{"compound": "zinc-blende SiC", "system": "complex of substitutional O on the C site and a C-on-Si antisite (O(C)–C(Si)), 3C structure, defect charge +1, electron spin 1/2, nearly C3v-symmetric", "method": "DD-PBE0 on HSE06 geometries", "spin population summed over all C atoms [electrons]": 0.55, "spin population summed over all O atoms [electrons]": 0.01, "spin population summed over all Si atoms [electrons]": 0.43}
{"compound": "cubic diamond (C)", "system": "vanadium at a substitutional site, charge state 0, S = 1/2, approximately D2d symmetry", "method": "DD-PBE0 on HSE06 geometries", "spin population summed over all C atoms [electrons]": 0.11, "spin population summed over all V atoms [electrons]": 0.89}
{"compound": "monoclinic ZrO2", "space_group": "P2_1/c, monoclinic", "system": "complex of substitutional Ti on the Zr site and substitutional C on the O site (Ti(Zr)–C(O)), S = 1/2 center of charge +1 and roughly C1 symmetry, on the O site coordinated by 3 Zr at 2.09 Å on average", "method": "hybrid DFT (HSE06)", "remark": "this charge is never the stable one", "spin population summed over all C atoms [electrons]": 0.60, "spin population summed over all O atoms [electrons]": 0.25, "spin population summed over all Ti atoms [electrons]": 0.08, "spin population summed over all Zr atoms [electrons]": 0.07}